Crystal	Case	Theory	Remark	Bader charge of Al (ground state) [e]	Bader charge of Al (with the core hole, counting its charge) [e]
bare α-Al2O3(0001)	surface Al atom (bonded to 3 O, and to N of the adsorbate; 0.3 Å above the adsorbate-free surface's top heavy atom) beside intact adsorbed SiH2(NEt2)2, coverage 0.73 per nm²	r²SCAN on r²SCAN+rVV10 geometries	partly dissociated, with a bond stretched by over 18%	2.46	2.93